Computed values

formula & symmetry & system & functional & calculated E_g [eV] \\
\hline
FeNiCo6Al4 & Pmmm & periodic 2/2 multilayer & DFT (r2SCAN) & 0.0 \\
Ti2Al3Pt3 & R-3m & periodic 1/1 multilayer & r2SCAN+SOC & 0.0 \\
rutile-type CaBr2 & P42/mnm & - & HSE06@PBE & 5.8 \\
Co2AsTe2 & - & 2D sheet, 2L, parallel orientation, Te eclipsing Te & r2SCAN+D3(BJ) & 0.0 \\